DFT results

Zr2AlC (R-3m) by DFT-r2SCAN → density of electronic states g(E) within roughly 0.2 eV on either side of the Fermi level 0.294 states/eV per atom, average Fermi velocity 5.482 10⁵ m/s, orientationally averaged unscreened plasma frequency 3.996 eV, Drude plasma frequency for light polarized in the basal plane 4.624 eV, ħω_p,c 2.268 eV, orientation-averaged ρλ product 18.96 10⁻¹⁶ Ω m²
ordered Pt5Sn0.5Ge0.5 (P-1) by DFT-PBEsol → isotropic aggregate V_P 3.906 km/s, transverse wave speed c_T in a polycrystalline solid 1.395 km/s, Debye temperature from elastic constants 189.6 K
Ba2FeAg (R3m) by DFT-r2SCAN → formation enthalpy 0.2 eV per atom
Rb2KTlI4 (P2/m), -1.2% [100] uniaxial strain by DFT-HSE06 → theoretical E_g 4.3 eV
Cs2MgH4 (I4/mmm), +0.8% [100] uniaxial strain by DFT-HSE06 (remark: without LO-TO splitting) → highest optical phonon frequency at Γ 1038 cm⁻¹
PbGeTe4 (I422), (001) biaxial strain, ε = +1% by DFT-r2SCAN → lowest zone-centre optic mode frequency (negative when imaginary) -115.5 cm⁻¹
ordered Zr0.5Ti0.5 (P-6m2), m/n superlattice, m = 1, n = 1 by optPBE-vdW → atomic volume 21 Å³/atom
Rb2ZrCl2Br4 (C2/m), +2% strain along [010], no Poisson relaxation by DFT-r2SCAN (remark: without LO-TO splitting) → highest optical phonon frequency at Γ 305 cm⁻¹